crystal  space group  system  method  remark  result
cubic Sc₂O₃  -  rhenium on the scandium site, on the 8a site with 6 O neighbours at a mean 2.12 Å  r²SCAN  -  Bader charge of the Re atom (defect charge -2) 1.00 e
cubic SrTiO₃  -  cerium on the titanium site  r²SCAN  this charge state isn't settled  Bader charge of the Ce atom (defect charge +2) 2.29 e
interstitial H near the interface of SiO2 on relaxed Si0.25Ge0.75(001)  -  8.7 Å into the Si0.25Ge0.75 from interface 1, bonded to 1 Ge + 1 Si at charge +1, bonded to 1 Si at charge -1, Fermi level at the VBM of Si0.25Ge0.75, against H2 molecules  HSE06  one site in one model; its depth differs with its charge; not checked against measurements  formation energy (charge +1) 1.14 eV; formation energy (charge -1) 1.98 eV
bare β-Ga2O3(010)  -  ordered monolayer of the carboxylic acid C5H10O2 (R-COOH → RCOO* + H*, R = butyl, H* on a surface anion), 4.37 molecules per nm², 3 per cell  rev-vdW-DF2  this kind of calculation missed its lab check; such tilts were far too large  mean tilt of the tails from the surface normal 45.3 degrees
a single Cr adatom at a B step (with a triangular microfacet) of Hf(0001)  -  -  r²SCAN+rVV10  the slab's magnetism may be an artefact  energy at the step's foot relative to the terrace -0.481 eV
perovskite compound KNbO₃  -  (110) film at 0% biaxial strain, space group R3m, pseudocubic axes a ≤ b  GGA-PBEsol  not checked against measurements; one mode may be slightly unstable  lattice constant a 4.005 Å; lattice constant b 4.007 Å; lattice constant c 4.005 Å; volume per formula unit 64.26 Å³; mean bond angle at the anions that join octahedra 171.8 degrees; largest deviation of a cell angle from 90° 0.1 degrees
an extra Ti atom in amorphous Al3O3N  -  charge 0, mean over cells  DD-PBE0 on r²SCAN geometries  not checked against measurements; a learned potential made the glass; charge or spin leaves the guest in some cells; an electronic state is unsure  barrier to migrate 10 Å from its lowest site 3.37 eV
(101) surface of α-cristobalite SiO₂ with 4.9 Q³ silanols/nm²  -  band of the rock of CH3 bonded to Al (the lower in wavenumber of 2 such; 2 modes per cell) at the reacting site after the step Hf-O-H* + AlMe3 → Hf-O-AlMe2* + CH4 (earlier: HfCl4 binds at O-H and loses Cl as HCl, then H2O replaces the grafted group's Cl with OH, releasing HCl (three times)), 1.6 nm² cell  r²SCAN+rVV10  not checked against measurements; the product may have lower forms  infrared intensity (per cell, field normal to the surface) 6.4 km/mol
bare Au(111) surface  -  ordered monolayer of the carboxylic acid C8H8O2 (R-COOH → RCOO* + ½ H2, R = benzyl)  r²SCAN+rVV10 on rev-vdW-DF2 geometries  this kind of calculation missed its lab check; without the herringbone reconstruction  packing density with the lowest energy per molecule (out of 3.43, 3.92 and 4.58) 3.43 molecules/nm²
zincblende ZnO with 4.17% of the anion sites occupied by Se  -  stress-free, Zn48O46Se2 cell  r²SCAN  not checked against measurements  energy relative to the wurtzite phase 17.8 meV per formula unit
c-BN:Ge (F-43m) with Ge_N on 1.56% of N sites, 1.3×10²¹ cm⁻³  -  periodic array of neutral dopants, at the undoped r2SCAN lattice, site symmetry 3m, no spin-orbit coupling  TASK on r²SCAN geometries  not checked against measurements; another form is close in energy, and other methods may prefer it  theoretical mean energy of the second-lowest minority-spin Ge p level in the gap (above the valence band edge) 2.97 eV; theoretical bottom of the second-lowest minority-spin Ge p level in the gap (above the valence band edge) 2.81 eV; theoretical top of the second-lowest minority-spin Ge p level in the gap (above the valence band edge) 3.21 eV; filling of the second-lowest minority-spin Ge p level in the gap 0.0 %; share on Ge of the second-lowest minority-spin Ge p level in the gap 37 %
B absorbed interstitially just under the Si-terminated (112) surface of WSi₂ (tetragonal)  -  1.2 B atoms/nm², most stable site up to 2.15 Å deep  rev-vdW-DF2  -  height of B above the clean surface's top atoms -1.01 Å; distance from B to the nearest Si 2.01 Å; distance from B to the nearest W 2.44 Å; Bader charge of B -1.57 e
first intermediate in the aqueous cleavage of the Ge-Ge bond of Ge(OH)3-GeH3 (a cluster model of germanium) by HF with H3O⁺  -  3 further explicit waters, etchant at 1 mol/L, its parts already together, associative path; at this point: adduct  B3LYP-D4/C-PCM  -  Ge-Ge distance (bond to the leaving group) 2.442 Å; Ge-F distance (new bond) 1.823 Å; angle between the new bond and the bond to the leaving group 104 degrees
Ti₂N  #136  chlorine hopping between interstitial positions, at rest Cl takes a site of N and pushes that atom out  RPBE on rescaled r²SCAN geometries  not checked against measurements; the lowest interstitial has a host atom off its site, which may take a high barrier to reach; in the undisturbed crystal it would dissolve less, bind to vacancies more strongly and perhaps move faster; reaching this path from the most stable site may cost more  migration barrier for diffusion along [001] (without zero-point energy) 0.24 eV; migration barrier for diffusion along [001] (with zero-point energy from r2SCAN) 0.22 eV
hydroxylated m-HfO₂(1̄11) with terminal and bridging OH coverages of 2.3 and 2.3 nm⁻²  -  surface Hf atom (bonded to 6 O, and to O of the adsorbate; 1.5 Å below the adsorbate-free surface's top heavy atom) beside the adsorbed product of the step O-H* + O-MoO2Cl* → (O)2MoO2* + HCl (earlier: MoO2Cl2 binds at O-H and loses Cl as HCl), coverage 0.76 per nm²  PBEsol ΔSCF on r²SCAN+rVV10 geometries  its lab check passed, but had no case like this; the product may have lower forms; less sure for a transition metal in a compound  core-level Hf 4f7/2 binding-energy shift (relative to the substrate's own line) 0.08 eV
oxygen interstitial near the interface between orthorhombic Hf₀.₅Zr₀.₅O₂(100) and amorphous SiO₂  -  0.1 Å into the orthorhombic Hf0.5Zr0.5O2 from interface 1, bonded to 2 Hf + 1 Zr at charge +1, bonded to 1 Hf + 1 Si + 1 Zr at charge -2  HSE06  one site in one model; the defect moves or rebonds away from this site; this method missed its lab check  isotropic O-17 hyperfine coupling of the atom with the most spin (charge state +1) -49.3 MHz
wurtzite AlN  P63mc  Zr on Al's site next to a vacancy of Al, charge 0, spin 1, about Cs symmetry, nucleus: Al with 4 N at 1.87 to 1.89 Å, 1.87 Å from the atom with the most spin, mean of 2 alike, the lower in isotropic coupling's size of 2 such  r²SCAN on HSE06 geometries  the isotropic part lacks core polarization  isotropic ²⁷Al hyperfine coupling a -15.1 MHz; axial ²⁷Al hyperfine coupling b (A∥ = a + 2b) 0.49 MHz
baddeleyite (ZrO₂)  -  defect pair of silicon on the zirconium site and gallium on the zirconium site, charge 0, spin 1/2, about C1 symmetry, nucleus: O with 1 Si at 1.64 Å, 1 Ga at 2.04 Å and 1 Zr at 2.19 Å, 4.25 Å from the atom with the most spin  HSE06  a lower, rearranged state exists  isotropic ¹⁷O hyperfine coupling a -3.52 MHz; axial ¹⁷O hyperfine coupling b (A∥ = a + 2b) -3.76 MHz; quadrupole coupling eQVzz/h of ¹⁷O 3.22 MHz; field-gradient asymmetry η 0.62; net spin on the atom (in its Voronoi cell) 0.020 electrons; net s spin on the atom (in its PAW sphere) 0.001 electrons
gaseous MoCl(NCMe)2⁻  -  singlet, anion of: bis(acetonitrile)chloromolybdenum  ωB97X-D3(BJ)  -  Hirshfeld charge on the Mo atom 0.43 e; Hirshfeld charge on the Cl atom -0.38 e; Hirshfeld charge on each acetonitrile ligand -0.52 e
isolated P adatom on the bare RuAl(110) surface  -  -  RPBE  the same calculation in r2SCAN+rVV10 missed its lab check on barriers  hopping diffusion barrier in the easiest direction 1.122 eV
ScAl  #221  randomly placed Sc atoms on Al sites, 6.1 per 100 lattice sites, or 12% of the Al sites, begun with parallel moments  LDA on PBEsol geometries  relaxed without spin  mean size of an atom's magnetic moment 0.00 μB; largest size of an atom's magnetic moment 0.00 μB
(100) surface of Si₀.₅Ge₀.₅ in the 2×1 reconstruction with one F at each end of every dimer  -  etch step (*Ge)(*Si)(*SiF)GeF + F2(g) → (*Si)(*SiF)GeF2 + *GeF (F2 breaking the Ge-Ge back bond), at the Ge that starts bonded to F at 1.75, Si at 2.40, Si at 2.47 and Ge at 2.43 Å, whose 2.43 Å bond breaks, 1.22 nm² cell  HSE06-D3(BJ)//r²SCAN+rVV10  not checked against measurements; one random arrangement of the alloy  reaction energy (from the separated reactants to the product) -5.37 eV
amorphous Ga-Zn oxide (Ga:Zn = 1:5)  -  Ga atom (bonded to 4 O at 1.82 to 1.89 Å) (the higher in coupling of 2 such), defect-free, quenched sample 7  HSE06 on r²SCAN geometries  such values missed their lab check; a learned potential made the glass  quadrupole coupling C_Q of ⁷¹Ga 13.5 MHz
prereaction complex for gas-phase formation of Mo(CH₃O)₂Cl₃ and HCl from Mo(CH₃O)Cl₄ and CH₃OH by protonolysis  -  doublet  ωB97M-V//ωB97X-D3(BJ)  not checked against measurements  enthalpy at 298 K relative to the separated reactants -84.6 kJ/mol